First-principles data

1. Zn6Al3GaO12 (Pm, monoclinic): DFT-PBE mean distance from Ga to its 5 nearest neighbours 1.929 Å, mean distance from Al to its 5 nearest neighbours 1.981 Å